* Pt2AgB in R3m, (11-20) surface, 9.1 Å film: PBEsol work function Φ 5.0 eV
* Cd₂SnBr₆ in C2/m, 2D sheet, 1 layer thick: optB86b-vdW electron affinity 3.9 eV
* Mg₃Zn₃Se₄Te₂ in P3m1, Te-site As (As_Te) (site 1 of 2), 1 of 6 replaced: r2SCAN+D4 (remark: doubtful: the moment doesn't fit the electron count, so bands are partly filled on this k-mesh) calculated width of the largest electronic gap close to E_F 1.255 eV, calculated energy gap between occupied and unoccupied states 0.000 eV
* Cs₂CuAuCl₆ in I4/mmm: r²SCAN formation energy -1.4 eV per atom
* L12 TaCo3 in Pm-3m, (311) surface, 4.3 Å film: PBEsol average nearest-neighbor distance ⟨d_NN⟩ 2.333 Å, geometric slab thickness excluding atomic radii 3.145 Å, minimum atomic pair distance r_min 2.256 Å
* VMoSb4 in Cm: r²SCAN a-axis lattice constant 10.05 Å, unit cell dimension b 3.624 Å, lattice parameter c 8.105 Å
* Ag2HgSiS3Te in Cm, (010) surface, 7.9 Å film: HSEsol calculated bandgap energy 2.3 eV
* Ta₂N(10-11) surface in P-31m, 13.4 Å thick: PBEsol γ_surf 3.2 J/m2
* FeMn₂S₄ in Cm, neutral vacancy on the Mn sublattice (V_Mn) (4-fold site), simulation box of 28 atoms: r²SCAN D(E) averaged from about 0.4 eV below to about 0.4 eV above E_F 0.390 states/eV per atom, spin polarisation in the vicinity of the Fermi level 59.67 %, net spin magnetisation per cell 2.557 μ_B, largest single-site spin moment (m_max) 4.011 μ_B
* W3S4Te2 in Cm, As substituting for Te (site 1 of 2), 1 in 6: r2SCAN+rVV10 ΔE_sub 0.5 eV
* CoCuAl₃(11-20) surface in R3m, 4.1 Å thick: HSE06 D(E) averaged from about 0.2 eV below to about 0.2 eV above E_F 0.244 states/eV per atom, spin polarisation in the vicinity of the Fermi level 2.87 %, largest single-site spin moment (m_max) 2.005 μ_B
* Pb₅STe₄(110) surface in C2/m, 8.5 Å thick: HSE06 calculated smallest valence-to-conduction band gap at the same k-point 1.397 eV
* Mg2Cd2STe3 in P1, As substituting for Te (next to 3 Cd and 1 Mg), 1 in 12: LDA (remark: doubtful: it includes the strain energy of another functional's geometry) ΔE_sub 1.5 eV
* TaRuCo₂(100) surface in I4/mmm, 5.5 Å thick: HSE06 (remark: doubtful: it includes the strain energy of another functional's geometry) γ_surf 3.4 J/m2
* MgRuFeP2 in I-4m2, Ni substituting for Ru, 1 in 5: HSE06 D(E) averaged from about 0.4 eV below to about 0.4 eV above E_F 0.272 states/eV per atom
* B1 SrS, neutral vacancy on the Sr sublattice (V_Sr), simulation box of 32 atoms: r²SCAN (remark: doubtful: the moment doesn't fit the electron count, so bands are partly filled on this k-mesh) net spin magnetisation per cell 1.811 μ_B, largest single-site spin moment (m_max) 0.212 μ_B
* BiNbO4 in P-1, Cu substituting for Bi (7-fold site), 1 in 4: BEEF-vdW (remark: doubtful: it includes the strain energy of another functional's geometry) ΔE_sub 3.2 eV
* Cu₂GeS₂Se in Imm2: SevenNet-0 (machine-learned potential) Voigt–Reuss–Hill shear modulus 19.31 GPa, Hill-averaged Young's modulus 52.83 GPa, Voigt-Reuss-Hill Poisson ratio ν_VRH 0.368, speed of sound (longitudinal, polycrystalline) 4.406 km s⁻¹, isotropic aggregate V_S 2.013 km s⁻¹, Debye temperature from elastic wave velocities 249.2 K
* MgZrRuRh in F-43m: SevenNet-0 (machine-learned potential) formation energy -0.6 eV per atom
* AmP in Fm-3m, (110) surface, 11.9 Å film: HSEsol (remark: doubtful: it includes the strain energy of another functional's geometry) γ_surf 0.8 J/m2
* TlSe-type InGaSe₂(100) surface, 8.1 Å thick: HSE06 (remark: doubtful: it includes the strain energy of another functional's geometry) γ_surf 0.1 J/m2
* MgSnFeF6 in C2, neutral O interstitial, 27-atom cell, from the pure elements: r²SCAN ΔE_f -2.0 eV
* Heusler UNi₂Sn(110) surface, 9.0 Å thick: PBEsol net magnetic moment μ 0.4 μ_B/atom
* imiterite (Ag2HgS2) in P21/c, (100) surface, 11.6 Å film: r2SCAN+D3(BJ)-ATM E_vac − E_VBM 5.8 eV
* Ba₂Se₃(010) surface in Cmc2₁, 17.6 Å thick: HSE12 (remark: doubtful: it includes the strain energy of another functional's geometry) γ_surf 0.3 J/m2
* Ta₂NbCN₂ in Cm: v2-sregTM D(E) averaged from about 0.4 eV below to about 0.4 eV above E_F 0.423 states/eV per atom
* SrLaAgSe₃(100) surface in P2₁/m, 15.3 Å thick: mBEEF calculated smallest valence-to-conduction band gap at the same k-point 1.802 eV
* PdSi3P4 in I-42m, Bi substituting for Si (site 2 of 2), 1 in 12: r²SCAN a-axis lattice constant 5.337 Å, lattice parameter c 10.58 Å, average bond length at the dopant site (4 nearest neighbors) 2.661 Å, per-atom volume change ΔV/V_0 3.455 %
* PtSSe in Pm, 2D sheet, 2 ML: TM E_vac − E_VBM 5.4 eV
* Cs3Au2Br in P4/mmm, (101) surface, 8.0 Å film: PBEsol γ_surf 0.3 J/m2
* Hf₂PtSe₄Te₂ in Cm, 2D sheet, 1 layer thick: optB88-vdW (remark: doubtful: it includes the strain energy of another functional's geometry) formation energy -0.8 eV per atom
* Ca₆SnSiO₂ in P4/mmm: PBEsol atomic volume 21 Å³ per atom